Within PBEsol, a film with its surfaces parallel to the (110) planes of intermetallic GdPdBi (thickness ~12 Å, La replacing the outermost Gd atoms) is found to have a work function of 3.29 eV.
Within SevenNet-0 (machine-learned potential), intermetallic Sc2Pd2Pb [P4/mbm, No. 127] is found to have an elastic constant C44 of 23.03 GPa, a highest zone-centre vibration of the computed cell of 191.9 cm⁻¹, a Poisson's ratio (Hill average) of 0.400, a longitudinal speed of sound in a polycrystal of 3.839 km/s, a transverse speed of sound in a polycrystal of 1.570 km/s and an elastic Debye temperature of 194.6 K.
Within PBEsol, a (010) film of MoRuNi (about 8 Å thick (on the ordered crystal's own axes), with Cu for the outermost Ni) is found to have a density of states within about 0.2 eV of the Fermi level of 0.783 states/eV per atom.
When CoPt3 (Cu3Au type, Pm-3m) is measured, the ordered moment is 1.64 μB (for Co, atomically ordered). Within WC, intermetallic CoPt3 [P4/mmm, No. 123] is found to have a density of states within about 0.2 eV of the Fermi level of 1.143 states/eV per atom, a mean Fermi velocity of 3.779 10⁵ m/s, a spin polarisation near the Fermi level of -19.35 % and a largest spin moment on one atom of 2.009 μB.
Measurements on GaP0.75As0.25 (alloy, F-43m) find a band gap of 2.12 eV (300 K, indirect, single-crystal epitaxial film, optical measurement). Ga4P3As [I-42m, No. 121] was studied in LDA, where its calculated widest gap near the Fermi level equals 1.238 eV and its calculated gap between filled and empty levels equals 1.238 eV.
A neutral Ir-on-Pd antisite defect (IrPd) (4-fold site) in intermetallic Ca2IrPd3Ga4 [P-4m2, No. 115] (30-atom simulation cell, with respect to the elemental phases) was studied in BEEF-vdW (remark: doubtful: it includes the strain energy of another functional's geometry), where its defect formation energy equals 0.27 eV.
Within AM05, Ag incorporated on the Rh sublattice (AgRh) in scandium rhodium silicide ScRh2Si2 [I4/mmm, No. 139] (1 out of 10) is found to have a density of states within about 0.4 eV of the Fermi level of 0.481 states/eV per atom.
the Cd3ZnS2Se2(010) surface [Amm2, No. 38] (film 15.8 angstroms in thickness) was studied in r2SCAN (remark: doubtful: it includes the strain energy of another functional's geometry), where its surface energy equals 0.40 J/m2.
The (11-20) surface of Ag2Cu5 [R-3m] (6.7 Å film) was studied in LDA (remark: doubtful: it includes the strain energy of another functional's geometry), where its surface energy equals 1.55 J/m2.
Hf incorporated on the Ta sublattice (HfTa) (8-fold site) in intermetallic Ta4Al3 [P6/mmm, No. 191] (1 out of 16) was studied in MACE-MPA-0 (machine-learned potential), where its substitution energy equals 0.06 eV.
A (010) slab of cadmium mercury sulfide Cd3Hg2S5 [Imm2, No. 44] (film 10.3 angstroms in thickness) was studied in HSE06, where its calculated band gap equals 2.17 eV.
CuCdGaS3 [Cm] was studied in HSEsol, where its volume equals 20.3 Å³/atom.
Zn incorporated on the Cu sublattice (ZnCu) (site 1 of 3) in intermetallic Au3Cu5 [Cmmm, No. 65] (1 out of 20) was studied in r2SCAN, where its density of states within about 0.4 eV of the Fermi level equals 0.269 states/eV per atom.
A film with its surfaces parallel to the (101) planes of intermetallic SrNi2Ga2 (~12 Å thick, indexed on the ordered crystal's axes, outermost Ga replaced by In) was studied in PBEsol, where its work function equals 4.03 eV.
Within PBEsol, HfZrC [P3m1] is found to have a density of states within about 0.4 eV of the Fermi level of 0.768 states/eV per atom.
As incorporated on the Ge sublattice (AsGe) (9-fold site) in lanthanum nickel germanide LaNi6Ge4 [P-6m2, No. 187] (1 out of 12) was studied in r2SCAN+SOC, where its density of states within about 0.4 eV of the Fermi level equals 0.578 states/eV per atom.
The (001) surface of CrPdAs [Pnma] (3.8 Å film) was studied in HSE06, where its density of states within about 0.2 eV of the Fermi level equals 0.452 states/eV per atom, its spin polarisation near the Fermi level equals 14.07 % and its largest spin moment on one atom equals 3.823 μB.
Within MS-B86bl, Hf substituting for Ta in TaW6Mo [P4/mmm] (1 in 4) is found to have a density of states within about 0.4 eV of the Fermi level of 0.410 states/eV per atom.
Mn incorporated on the Cr sublattice (Mn_{Cr}) in vanadium molybdenum chromium oxide VMo2CrO6 [R3, No. 146] (1 out of 4) was studied in PBEsol, where its lattice constant a equals 4.605 Å, its lattice constant c equals 15.69 Å, its mean distance from the doped site to its 6 nearest neighbours equals 1.987 Å and its change in volume per atom equals -0.225 %.
A neutral In self-interstitial (In_{i}) in InAl4As4Sb [R3m, No. 160] (40-atom simulation cell, with respect to the elemental phases) was studied in r2SCAN+D4, where its defect formation energy equals 3.46 eV.
Within HSE06, Ta2Ni5 [Ibam] is found to have a density of states within about 0.4 eV of the Fermi level of 0.573 states/eV per atom.
the cesium hexafluorotitanate(110) surface [Fm-3m, No. 225] (film 6.4 angstroms in thickness) was studied in r2SCAN, where its ionization energy equals 8.61 eV.
Within HSE06, a neutral Al-on-Y antisite defect (AlY) in yttrium gallium aluminum nitride YGa2AlN4 [Pmm2, No. 25] (periodic cell with 32 atoms) is found to have a mean outward shift of the defect site's first shell of neighbours of -0.251 Å and a largest shift of a host atom of 0.330 Å.
P substituting for B in SrPt2B [P3212] (1 in 9) was studied in r2SCAN, where its density of states within about 0.4 eV of the Fermi level equals 0.314 states/eV per atom.